Calculated properties

At the MACE-MPA-0+D3(BJ) (machine-learned potential) level, rhombohedral strontium zinc oxide [#166] (remark: without LO-TO splitting) shows a highest-frequency Γ mode without LO–TO splitting of 736 cm-1.
According to r²SCAN+rVV10, a neutral vacancy on the molybdenum sublattice (V_Mo) (next to 3 S and 3 Se) in trigonal ordered MoS0.5SeTe0.5 [#156] (24-atom cell) (remark: doubtful) has a net spin magnetisation per cell of 0.000 μB.
According to r²SCAN, a (1 0 0) slab of tetragonal Sc2RuZn4 [#129] (16.7 Å film) has a D(E) averaged from about 0.2 eV below to about 0.2 eV above EF of 0.244 states/eV per atom.
At the r²SCAN level, monoclinic AgOF [#12] shows a volume per atom of 14 Å³/atom.
According to SG4, the (101) surface of Ti4IrRh [P4/mmm] (5.8 Å film) (remark: doubtful: it includes the strain energy of another functional's geometry) has a surface energy σ of 2.6 J/m².
According to LDA, a (11-20) slab of rhombohedral Ag3Cu2Al3 [#160] (4.2 Å film) (remark: doubtful) has a D(E) averaged from about 0.2 eV below to about 0.2 eV above EF of 0.400 states/eV per atom.
According to rVV10, scandium-site manganese (Mn_Sc) in monoclinic ScInTe3 [#9] (1 in 6) has a net spin magnetisation per cell of 4.074 μB and a highest spin moment of any atom of 3.974 μB.
According to HSE06, tin-site sodium (Na_Sn) in cubic niobium-tin (12.5% Na) has a D(E) averaged from about 0.4 eV below to about 0.4 eV above EF of 0.875 states/eV per atom.
At the MACE-MPA-0 (machine-learned potential) level, cobalt-site gallium (Ga_Co) in tetragonal Ru3CoAl4 [#123] (1 in 4) shows a ΔE_sub of 0.9 eV.
According to PBEsol, neutral antisite bismuth on the zirconium sublattice (Bi_Zr) (next to 3 Bi, 2 Ga and 10 Zr) in hexagonal Zr10Ga3Bi3 [#189] (32-atom cell) has a D(E) averaged from about 0.4 eV below to about 0.4 eV above EF of 0.693 states/eV per atom.
At the r²SCAN level, silicon-site aluminum (Al_Si) (site 1 of 4) in orthorhombic Ge2Si [#25] (1 in 16) shows a theoretical widest band gap in the vicinity of the Fermi level of 0.492 eV and a theoretical E_gap (HOMO-LUMO) of 0.000 eV.
According to r²SCAN, a (11-20) slab of rhombohedral TiV2C2 [#166] (5.9 Å film) has a D(E) averaged from about 0.2 eV below to about 0.2 eV above EF of 0.553 states/eV per atom.